Calculated properties

amorphous HfO2 with 6.7 F atoms/nm², surface Hf atom (bonded to 3 O and 3 F, and to O of the adsorbate; 2.7 Å below the adsorbate-free surface's top heavy atom) beside intact adsorbed acetic acid, coverage 0.84 per nm²
functional: PBEsol ΔSCF on r²SCAN+rVV10 geometries
remark: its lab check passed, but had no case like this; one small patch, and a learned potential made the glass; the surface is metastable, as it has a lower form; at best metastable, as a reacted form is lower; a bond of the surface opens; less sure for a transition metal in a compound
binding energy offset of the hafnium 4f7/2 photoemission peak from the substrate's own peak: 0.63 eV